{"compound": "acetic acid adsorbed on α-cristobalite SiO2(101) with 4.9 single silanols per nm²", "system": "0.61 intact molecules per nm²", "method": "HSE06-D3//r2SCAN+rVV10", "remark": "the same calculation in r2SCAN+rVV10 missed its lab check", "adsorption energy (negative if bound) [eV]": -0.90}